First-principles data

| Formula | Space group | System | Functional | Remark | Result | observed |
|---|---|---|---|---|---|---|
| PuNTe | P4/nmm, no. 129 | - | rVV10+SOC | - | density of states within about 0.4 eV of the Fermi level 1.426 states/eV per atom; largest spin moment on one atom 3.688 μB; largest orbital moment on one atom, in size 1.616 μB | - |
| Zr₃CuN | Cmcm, no. 63 | - | DFT-r2SCAN | - | volume 16.6 Å³ per atom | - |
| Zn2SiF8 | C2/m | - | DFT-HSE06 | - | shortest distance between two atoms 1.686 Å | - |
| MgIr2Sn2 | - | (10-10) film, about 12 Å thick (on the ordered crystal's own axes), with Ru for the outermost Ir | DFT-HSE06 | - | calculated band gap 0.00 eV | - |
| TaNbSn (100) | I4mm, no. 107 | 12.3 Å film | DFT-HSE06 | doubtful: it includes the strain energy of another functional's geometry | surface energy 2.32 J/m² | - |
| BaIr₂ | P4₃32, no. 212 | neutral interstitial O atom, 24-atom cell, Ir-rich | DFT-r2SCAN | - | formation energy -1.88 eV | - |
| PbSn₄Se₅ (100) | C2/m, no. 12 | 18.3 Å film | DFT-PBEsol | doubtful: the cells may differ in a second way, such as a distortion that only some of them made, so their differences needn't come from the stated change | ionization potential 4.43 eV | - |
| khatyrkite (Al₂Cu) | - | - | DFT (LDA) | doubtful: it includes the strain energy of another functional's geometry | formation energy -0.19 eV per atom | formation enthalpy = -40.2 kJ/mol (θ) |
| Au₅Ag₄Zn₄ | P-1, no. 2 | neutral Au self-interstitial, 26-atom cell, from the pure elements | DFT-r2SCAN | doubtful: the cell, or its vacuum, may be too small for this result | formation energy 0.97 eV | - |
| Rh₂ZnGe (110) | Fm-3m, no. 225 | 4.2 Å film | HSE12s | - | work function 4.69 eV | - |
| PdNi₅ | P-3m1, no. 164 | - | vdW-DF2 | - | calculated band gap 0.00 eV | - |
| wurtzite BP | - | Pt-on-B substitution, 1 in 36 | PET-MAD-S 1.6 (machine-learned potential) | - | substitution energy 3.20 eV | - |
| BaW₂O₆ | C2/m, no. 12 | Nb-on-W substitution, 1 in 8 | DFT-PBEsol | - | substitution energy -1.78 eV | - |
| BaTa₂As₂O₁₁ | R-3m, no. 166 | - | MACE-MPA-0+D3(BJ) (machine-learned potential) | - | elastic constant C44 42.61 GPa; Poisson's ratio (Hill average) 0.264 | - |
| KTaO₃ (001) | C2/c, no. 15 | 10.5 Å film | DFT-PBEsol | - | electron affinity 2.46 eV | - |
| PdFeCl4 | I-4 | - | BLYP+U | - | largest spin moment on one atom 3.634 μB | - |